Calculated properties

According to DFT (PBEsol), W substituting for Mo in MoAg (space group P21/m) (1 in 16) has a near-Fermi-level density of states (DOS, window half-width ≈ 0.4 eV) of 0.556 states/eV per atom.